- zinc-blende AlAs in No. 216, O interstitial (O_i), in the q = -2 charge state: r2SCAN on-site IFC of O (isotropic) 10.4 eV/Å²
- zinc-blende InP in F-43m, O on P's site, charge +1: PBEsol on-site IFC of O (isotropic) 5.3 eV/Å²